First-principles data

1. CoCu2In2 (P3m1): MVS (remark: doubtful) largest single-site spin moment (m_max) 1.405 μB
2. cubic V₄SiS₈ (F4̄3m), in the unit cell of V₄SiSe₈: HSE06 hybrid DFT largest single-site spin moment (m_max) 1.154 μB
3. stannite Ag₂CoSnS₄: DFT (PBEsol) largest single-site spin moment (m_max) 1.911 μB
4. Re3S3SeTe2 (Cm): TASK largest single-site spin moment (m_max) 0.710 μB
5. hexagonal NiCN₂ (P6̄m2): r2SCAN meta-GGA largest single-site spin moment (m_max) 1.547 μB
6. tetragonal SrMoF₆ (strontium molybdenum fluoride) (I4/m), uniaxial strain ∥ [110]: +2%, transverse dimensions constant: HSE06 hybrid DFT largest single-site spin moment (m_max) 1.749 μB
7. ilmenite-type MnNiO₃, under biaxial strain of -3% in the (0001) plane, other dimensions fixed: MGGAC largest single-site spin moment (m_max) 2.659 μB; vs experiment: unstrained MnNiO3 (R-3): ordered moment = 2.2 μB (for Mn, neutron diffraction)
8. monoclinic VZnBr₄ (vanadium zinc bromide) (C2/m), in the unit cell of VCdBr₄: HSE06+D3(BJ) largest single-site spin moment (m_max) 2.721 μB